Computed values

compound	symmetry	case	theory	result
Ir3 Y5	P4/ncc	193Ir Mössbauer spectroscopy	r2SCAN meta-GGA	⟨δ⟩ relative to Ir metal 2.43 mm/s
Cs1 P1 S4 Sn1	Pnma	-	r2SCAN+rVV10	Cs 5p orbital occupancy per atom 6.0; cesium 5p band centre (filled states only, valence band top at zero) -7.99 eV; Sn 5s orbital occupancy per atom 1.9; tin 5s band centre (filled states only, valence band top at zero) -5.03 eV; Sn 5p orbital occupancy per atom 1.6; P 3p orbital occupancy per atom 2.8
Mg2 Pd5 Sb2	P4/mmm	-	r2SCAN meta-GGA	partial DOS of Pd 4d states at E_F per eV and Pd atom 0.26; partial DOS of Sb 5s states at E_F per eV and Sb atom 0.059; partial DOS of Sb 5p states at E_F per eV and Sb atom 0.50
Ga3 Ti4 V1	I4/mcm	-	r2SCAN meta-GGA	magnetic moment at the Ti site 0.52 Bohr magnetons